Calculated properties

Mg5Cu2Ga5 in C2/m; DFT-r2SCAN; per-atom electron population of the occupied Cu(3d) states: 9.7; occupied Cu 3d band centre relative to E$_F$: -3.69 eV; per-atom electron population of the occupied Ga(4s) states: 1.5; occupied Ga 4s band centre relative to E$_F$: -6.48 eV; per-atom electron population of the occupied Ga(4p) states: 3.0; occupied Ga 4p band centre relative to E$_F$: -3.09 eV
YRhGa$_4$Al in P4/mmm, #123; DFT-r2SCAN; per-atom electron population of the occupied Y(4d) states: 2.5; occupied Y 4d band centre relative to E$_F$: -2.88 eV; per-atom electron population of the occupied Rh(4d) states: 8.4; occupied Rh 4d band centre relative to E$_F$: -3.11 eV; per-atom electron population of the occupied Ga(4s) states: 1.1; occupied Ga 4s band centre relative to E$_F$: -6.75 eV
BaMg$_2$IrGa in P4/mmm, #123; DFT-r2SCAN; per-atom electron population of the occupied Ga(4p) states: 2.9; occupied Ga 4p band centre relative to E$_F$: -2.31 eV
perovskite PrRuO$_3$; DFT-r2SCAN; per-atom electron population of the occupied Pr(5d) states: 1.2; centroid of the occupied Pr 5d PDOS (E$_{VBM}$ = 0): -4.98 eV; per-atom electron population of the occupied Ru(4d) states: 6.3; centroid of the occupied Ru 4d PDOS (E$_{VBM}$ = 0): -2.74 eV; per-atom electron population of the occupied O(2p) states: 4.9; centroid of the occupied O 2p PDOS (E$_{VBM}$ = 0): -4.66 eV
Ba$_3$SrCa$_2$ in P4/mmm, #123; DFT-r2SCAN; per-atom electron population of the occupied Ba(5p) states: 6.0; occupied Ba 5p band centre relative to E$_F$: -14.50 eV
ordered AuGa$_{0.5}$Al$_{1.5}$ in P$\bar{4}$m2, #115; DFT-r2SCAN; per-atom electron population of the occupied Al(3p) states: 2.2; occupied Al 3p band centre relative to E$_F$: -3.94 eV
Hf$_2$Ti$_4$Al$_3$N$_3$ in C2/c, #15; DFT-r2SCAN; per-atom electron population of the occupied Hf(5d) states: 2.8; occupied Hf 5d band centre relative to E$_F$: -2.82 eV; per-atom electron population of the occupied Ti(3d) states: 2.7; occupied Ti 3d band centre relative to E$_F$: -2.53 eV; per-atom electron population of the occupied Al(3p) states: 2.4; occupied Al 3p band centre relative to E$_F$: -3.18 eV
AgCo$_5$Se$_8$ in Cm, #8; DFT-r2SCAN; per-atom electron population of the occupied Ag(4d) states: 9.8; occupied Ag 4d band centre relative to E$_F$: -3.93 eV; per-atom electron population of the occupied Co(3d) states: 7.7; occupied Co 3d band centre relative to E$_F$: -1.98 eV; per-atom electron population of the occupied Se(4p) states: 4.4; occupied Se 4p band centre relative to E$_F$: -3.85 eV